Computed values

formula & system & method & remark & length of the breaking Ir-C bond in the transition state [Å] & C-O bond length in the transition state (forming bond) [Å] & imaginary frequency of the transition state (magnitude, rigid slab) [cm⁻¹] & net Bader charge of the adsorbate at the transition state [e] & ZPE difference between transition state and initial state [eV] \\
\hline
the reaction Ir(CH2CHCH2)(CO)3* + O* → Ir(CO)3* + CH2CH(CH2)O* on Ir(111) precovered with 7.4 O per nm² & 1.61 nm² cell & rev-vdW-DF2 & the barrier may be far too high, as the path may not begin at the reactant's lowest pose; a lower path, on which other bonds change too, may exist; the barrier may be too low, as DFT didn't follow the whole path; a lower path may have been missed & 3.29 & 2.49 & 356 & -0.70 & -0.17 \\